MACE-MPA-0 (machine-learned potential) predicts that LaYSc2O6 in Pmn21 has a shear modulus (Hill average) of 77.72 GPa, a Young's modulus (Hill average) of 199.8 GPa, a Poisson's ratio (Hill average) of 0.285, a longitudinal speed of sound in a polycrystal of 7.010 km/s, a transverse speed of sound in a polycrystal of 3.842 km/s and an elastic Debye temperature of 541.7 K.

r²SCAN+SOC gives the (11-20) surface of LaIrGe in P63/mmc (8.5 Å film) (remark: doubtful: it includes the strain energy of another functional's geometry) a surface energy of 1.27 J/m².